First-principles data

With r2SCAN ΔSCF on r2SCAN+rVV10 geometries, we obtain for a surface Rh atom (bonded to 9 Rh, and to 2 C of the adsorbate; 0.2 Å above the adsorbate-free surface's top heavy atom) beside intact adsorbed RuCp2 on bare Rh(111) (coverage 1.01 per nm²) (remark: its lab check passed, but had no case like this; partly dissociated, with a bond stretched by over 18%; at best metastable, as a reacted form is lower) a BE(Rh 3d5/2) relative to the Fermi edge with single-line experimental calibration of 307.15 eV, a Rh 3d5/2 CLS relative to the substrate component of -0.07 eV, an initial-state contribution to the Rh 3d5/2 core-level shift relative to the substrate peak of -0.32 eV and a Rh 3d5/2 core-level shift from the substrate line (final-state part only) of 0.25 eV.